Computed values

When an O atom (bonded to 1 In and 2 Ga; 3.99 Å from the defect) at interstitial H (charge -1; as H on metal; nearest metals Zn at 1.6 Å, In at 2.1 Å, Zn at 2.8 Å, In at 3.0 Å and Ga at 3.3 Å) in amorphous InGaZnO4 is calculated with HSE06 on r2SCAN geometries (remark: such values missed their lab check; a learned potential made the glass; usually not the lowest form at this charge), the quadrupole coupling C_Q of ¹⁷O is 5.24 MHz.